Computed values

1. WC-type molybdenum phosphide, -1.5% uniaxial strain along [11-20], other dimensions held: PBEsol mean distance to the nearest neighbour 2.426 Å, shortest distance from Mo to its first shell of neighbours 2.426 Å, longest distance from Mo to its first shell of neighbours 2.432 Å
2. lead titanate (No. 99), +2.25% biaxial strain in the (001) plane, other dimensions held: PBEsol mean distance to the nearest neighbour 2.008 Å, shortest distance from Ti to its first shell of neighbours 1.756 Å, longest distance from Ti to its first shell of neighbours 2.007 Å